DFT results

## GaAlSb2 (P3m1, #156)
DFT-PBE results
elastic tensor component C44: 22.97 GPa
Poisson's ratio from the Hill-averaged bulk and shear moduli: 0.250
calculated Vickers hardness (empirical relation): 4.246 GPa
longitudinal acoustic velocity (polycrystalline average): 4.243 km s⁻¹
speed of sound (shear waves, polycrystal): 2.449 km s⁻¹
θD^el: 260.1 K
measured: Al0.5Ga0.5Sb (alloy, F-43m): Knoop hardness 335 kgf/mm² (polycrystal)

## Cd2AsI (P3m1, #156)
SevenNet-0 (machine-learned potential) results
elastic tensor component C44: 2.61 GPa

## osbornite (titanium mononitride)
r²SCAN+rVV10 results
elastic tensor component C44: 179.1 GPa
Poisson's ratio from the Hill-averaged bulk and shear moduli: 0.224
longitudinal acoustic velocity (polycrystalline average): 10.28 km s⁻¹
speed of sound (shear waves, polycrystal): 6.128 km s⁻¹
θD^el: 954.3 K
measured: C44 163 GPa (cubic), Poisson's ratio 0.25, longitudinal speed of sound 9.4 km/s (Brillouin scattering), transverse speed of sound 5.72 km/s (Brillouin scattering), Debye temperature 636 K (rock-salt (B1))

## Mg2SnGeO6 (R3)
MACE-MPA-0 (machine-learned potential) results
elastic tensor component C44: 69.00 GPa
Poisson's ratio from the Hill-averaged bulk and shear moduli: 0.272
longitudinal acoustic velocity (polycrystalline average): 7.092 km s⁻¹
speed of sound (shear waves, polycrystal): 3.968 km s⁻¹
θD^el: 593.0 K

## SrCaBi (I4/mmm)
DFT-PBE results
elastic tensor component C44: 16.63 GPa
Poisson's ratio from the Hill-averaged bulk and shear moduli: 0.206
longitudinal acoustic velocity (polycrystalline average): 3.188 km s⁻¹
speed of sound (shear waves, polycrystal): 1.940 km s⁻¹
θD^el: 190.9 K

## B2 HfRu (Pm-3m, #221)
RPBE results
elastic tensor component C44: 77.29 GPa
Poisson's ratio from the Hill-averaged bulk and shear moduli: 0.285
longitudinal acoustic velocity (polycrystalline average): 4.837 km s⁻¹
speed of sound (shear waves, polycrystal): 2.652 km s⁻¹
θD^el: 339.4 K

## ScTiSO6 (P312, #149)
MACE-MPA-0 (machine-learned potential) results
elastic tensor component C44: 81.37 GPa

## Fe3Co3S8 (R-3m)
SevenNet-0 (machine-learned potential) results
elastic tensor component C44: 39.48 GPa

## In4ScAlN6 (P3m1, #156)
PET-MAD-S 1.6 (machine-learned potential) results
elastic tensor component C44: 50.20 GPa

## Fe3Mn (R-3m, #166)
MEAM (force field) results
elastic tensor component C44: 66.73 GPa
Poisson's ratio from the Hill-averaged bulk and shear moduli: 0.291
longitudinal acoustic velocity (polycrystalline average): 5.910 km s⁻¹
speed of sound (shear waves, polycrystal): 3.208 km s⁻¹
θD^el: 467.2 K

## InAlAsSb (P3m1, #156)
DFT-PBE results
remark: doubtful
elastic tensor component C44: 20.47 GPa
Poisson's ratio from the Hill-averaged bulk and shear moduli: 0.286
calculated Vickers hardness (empirical relation): 3.661 GPa
longitudinal acoustic velocity (polycrystalline average): 4.149 km s⁻¹
speed of sound (shear waves, polycrystal): 2.270 km s⁻¹
θD^el: 242.9 K

## LaNdO3 (P3m1, #156)
SevenNet-l3i5 (machine-learned potential) results
elastic tensor component C44: 55.74 GPa
Poisson's ratio from the Hill-averaged bulk and shear moduli: 0.368
longitudinal acoustic velocity (polycrystalline average): 4.892 km s⁻¹
speed of sound (shear waves, polycrystal): 2.239 km s⁻¹
θD^el: 297.2 K

## TaMo2CN2 (P-6m2)
PET-OMAD-S (machine-learned potential) results
elastic tensor component C44: 195.4 GPa
Poisson's ratio from the Hill-averaged bulk and shear moduli: 0.256
longitudinal acoustic velocity (polycrystalline average): 7.332 km s⁻¹
speed of sound (shear waves, polycrystal): 4.202 km s⁻¹
θD^el: 640.3 K

## RbAu3PI (P3m1, #156)
PET-OMat-S (machine-learned potential) results
elastic tensor component C44: 5.75 GPa

## TaNb3CO3 (R3m)
MACE-MPA-0 (machine-learned potential) results
elastic tensor component C44: 47.84 GPa

## alpha-MgH2 (P42/mnm)
PET-MAD-S 1.6 (machine-learned potential) results
elastic tensor component C44: 39.63 GPa
Poisson's ratio from the Hill-averaged bulk and shear moduli: 0.221
longitudinal acoustic velocity (polycrystalline average): 8.221 km s⁻¹
speed of sound (shear waves, polycrystal): 4.920 km s⁻¹
θD^el: 752.5 K

## TiNb2CN2 (P-3m1)
PET-OMat-S (machine-learned potential) results
elastic tensor component C44: 157.4 GPa
Poisson's ratio from the Hill-averaged bulk and shear moduli: 0.282
longitudinal acoustic velocity (polycrystalline average): 7.981 km s⁻¹
speed of sound (shear waves, polycrystal): 4.400 km s⁻¹
θD^el: 661.8 K

## MnCo4 (R-3m)
MACE-MPA-0 (machine-learned potential) results
elastic tensor component C44: 74.18 GPa
Poisson's ratio from the Hill-averaged bulk and shear moduli: 0.269
longitudinal acoustic velocity (polycrystalline average): 5.548 km s⁻¹
speed of sound (shear waves, polycrystal): 3.119 km s⁻¹
θD^el: 466.9 K

## RhCu (P-6m2, #187)
MACE-MPA-0 (machine-learned potential) results
elastic tensor component C44: 58.46 GPa
Poisson's ratio from the Hill-averaged bulk and shear moduli: 0.327
longitudinal acoustic velocity (polycrystalline average): 5.241 km s⁻¹
speed of sound (shear waves, polycrystal): 2.659 km s⁻¹
θD^el: 374.5 K

## NbTaC2 (R3m)
PET-OMAD-S (machine-learned potential) results
elastic tensor component C44: 56.44 GPa
Poisson's ratio from the Hill-averaged bulk and shear moduli: 0.367
longitudinal acoustic velocity (polycrystalline average): 5.835 km s⁻¹
speed of sound (shear waves, polycrystal): 2.673 km s⁻¹
θD^el: 373.8 K

## MgZnTe2 (P-4m2, #115)
PET-OMat-S (machine-learned potential) results
elastic tensor component C44: 21.43 GPa
Poisson's ratio from the Hill-averaged bulk and shear moduli: 0.314
longitudinal acoustic velocity (polycrystalline average): 3.664 km s⁻¹
speed of sound (shear waves, polycrystal): 1.907 km s⁻¹
θD^el: 200.0 K

## Na2LiSbO4 (P-6m2)
SevenNet-0 (machine-learned potential) results
elastic tensor component C44: 29.45 GPa
Poisson's ratio from the Hill-averaged bulk and shear moduli: 0.392

## TiMoN2 (P-6m2, #187)
PET-OMat-S (machine-learned potential) results
elastic tensor component C44: 195.7 GPa
Poisson's ratio from the Hill-averaged bulk and shear moduli: 0.235
longitudinal acoustic velocity (polycrystalline average): 9.005 km s⁻¹
speed of sound (shear waves, polycrystal): 5.302 km s⁻¹
θD^el: 814.0 K

## CaZnO2 (I41/amd, #141)
MACE-MPA-0 (machine-learned potential) results
elastic tensor component C44: 60.88 GPa
Poisson's ratio from the Hill-averaged bulk and shear moduli: 0.287
longitudinal acoustic velocity (polycrystalline average): 6.581 km s⁻¹
speed of sound (shear waves, polycrystal): 3.598 km s⁻¹
θD^el: 518.7 K